crystal  symmetry  method  orbital moments (spins along c, Cr) [μB]  orbital moments (spins along c, Os) [μB]  orbital moments (spins along [1 −1 0], Cr) [μB]  orbital moments (spins along [1 −1 0], Os) [μB]
BaCrO6Os  P312  r²SCAN + spin-orbit coupling  -0.106  -0.090  -0.049  -0.132